First-principles data

Q: What does DFT (r2SCAN) give for the Al$_6$WTi(112) surface (P4/mmm)?
A: The work function Φ is 4.38 eV.

Task: estimate the DFT (r2SCAN) result for the Sc$_2$PbO$_2$(103) surface (I4/mmm).
Answer: surface energy per unit area 0.83 J/m^2

Q: What does HSEsol give for RuSn$_{11}$O$_{24}$ (Pmmm)?
A: The total magnetic moment per atom is 0.00 μ_B/atom.

Task: estimate the r2SCAN+U result for V$_3$GaO$_8$ (Cm).
Answer: bulk modulus 149 GPa